{"compound": "In-Ga-Zn oxide (amorphous, 3:1:2 metal atomic ratio)", "system": "O atom (bonded to 1 In and 3 Zn at 1.99 to 2.11 Å), no defects, quench #4", "method": "r2SCAN", "remark": "such values missed their lab check; a learned potential made the glass", "quadrupole coupling C_Q of ¹⁷O [MHz]": -2.63, "field-gradient asymmetry η": 0.41}
{"compound": "the gas-phase addition MoOCl4 + H2O → Mo(OH)2Cl4", "method": "r2SCAN-D4//ωB97X-D3(BJ)", "remark": "not checked against measurements", "activation enthalpy at 298 K (from separated reactants, singlet path) [kJ/mol]": 90.8}
{"compound": "[Ni(H2O)6]²⁺ + CH3O3S⁻ = [Ni(CH3O3S)(H2O)5]⁺ + H2O (aqueous)", "system": "ligand, in any protonation state: methanesulfonate", "method": "r2SCAN-D4/SMD//B3LYP-D4 with no outer waters", "remark": "the same calculation in ωB97M-V/SMD missed its lab check; the method's mean absolute error on like measurements is 8.8 log units", "log10 of the binding constant at 25 °C": 3.7}
{"compound": "monoclinic ZrO2, space group P21/c, with Sn substituted on 18.8% of the cation sublattice", "system": "zero pressure, one Zr26Sn6O64 SQS", "method": "r2SCAN+rVV10", "density [g/cm³]": 6.049, "effective polar phonon frequency [cm-1]": 335}
{"compound": "aqueous-phase scission of the silicon–oxygen bond in SiF3-OSi(OH)3 (a molecular model for SiO2) by the NH2O⁻ ion", "system": "explicit solvation by 3 further H2O, 1 mol dm⁻³ etchant, by an associative mechanism", "method": "ωB97M-V/C-PCM//B3LYP-D4", "remark": "this method missed its lab check; in ωB97M-V/SMD it lies below a neighboring minimum, so is no barrier from that side", "Gibbs energy of the second transition state relative to the separated reactants (Si-O forms, 25 °C) [kJ/mol]": -70.4, "Gibbs energy of the third transition state relative to the separated reactants (H transfer, 25 °C) [kJ/mol]": -73.3}
{"compound": "transformation of CH3C(O)OOH plus Ge(OH)2(GeH3)2 into CH3COOH plus Ge(OH)2(GeH3)(OGeH3) under aqueous conditions", "system": "in pure water, 1 M undissociated molecules, continuum solvation only", "method": "ωB97M-V/SMD//B3LYP-D4", "remark": "checked against only a few measurements", "Gibbs energy of reaction at 25 °C [kJ/mol]": -381.5, "electronic energy of reaction [kJ/mol]": -385.6}
{"compound": "free-standing (111) slab of monoclinic (P21/c) ZrO2 with 8 cation layers", "system": "F substituted for O at 2 F per O, 4 O replaced per 49 Å² on each face", "method": "r2SCAN+rVV10", "remark": "not checked against measurements", "surface stress along the cell's 7.33 Å edge (positive if tensile) [N/m]": 0.07, "surface stress perpendicular to the cell's 7.33 Å edge (positive if tensile) [N/m]": 1.83, "magnitude of the shear surface stress along the cell's 7.33 Å edge [N/m]": 0.81}
{"compound": "bare TiN(100) versus amorphous HfO2 with 6.7 OH per nm²", "system": "initial uptake of tetrakis(dimethylamido)hafnium after the inhibitor butylphosphonic acid (100 Pa; a full layer wherever it stays), precursor at 10 Pa", "method": "transition-state theory on rev-vdW-DF2//r2SCAN+rVV10 (no better than guessing on published processes)", "remark": "this method missed its lab check on sticking probabilities; first steps on ideal surfaces, not a film's selectivity; one patch of a glass that a learned potential made; this approach missed its lab check on selectivity; uptake on HfO2 is rough; uptake on TiN(100) may be too low", "log10 of the uptake rate on TiN(100) over that on HfO2 (150 °C)": -79.2, "log10 of the uptake rate on TiN(100) over that on HfO2 (250 °C)": -64.0, "log10 of the uptake rate on TiN(100) over that on HfO2 (350 °C)": -53.7}